Calculated properties

Formula & Case & Method & Energy barrier for three-dimensional migration [eV] & Maximum saddle-point energy of jumps in which the solute moves [eV] \\
\hline
zinc-blende InP & Ti–vacancy pair moving on the In sublattice, q=-2 & DFT-HSE06 & 1.58 & 1.36 \\